{"formula": "dopant–vacancy pair (Al on the Hf site, O vacancy) at the head-to-tail 90° (011) domain wall in the Pca21 phase of HfO2", "case": "a twin that exchanges b and c, by the operation (a,c,b), charge +1, defect at (0, 0, 0) and (0.25, -0.25, -0.25) of the non-polar parent's cell, 3-fold O site, one defect per 74 Å² of wall, wall moving with oxygen staying in its cation tetrahedron", "xc": "LDA on r2SCAN+rVV10 geometries", "remark": "not checked against measurements; the periodic cell distorts the wall's potential step; the wall slides freely from some places; only estimated from the clean wall's barrier; uncorrected for its images' field, which can attract the wall", "overall activation energy for the domain wall to cross the defect, easier direction [eV]": 0.898, "Ea for domain-wall motion past the defect (overall, hard direction) [eV]": 0.898}
{"formula": "paired Sc_Al substituents at the 180° DW on (10-10) in wz-AlN", "case": "zigzag inversion domain boundary (IDB*), charge state q = 0, defect at fractional coordinates (0.333, 0.667, 0) and (-0.667, -0.333, 0) of the non-polar parent cell, one defect per 93 Å² of wall, planar wall motion", "xc": "r2SCAN+rVV10", "remark": "not checked against measurements", "overall activation energy for the domain wall to cross the defect, easier direction [eV]": 3.198, "Ea for domain-wall motion past the defect (overall, hard direction) [eV]": 3.261, "intrinsic domain-wall motion barrier (no defect) for the same wall area [eV]": 3.109}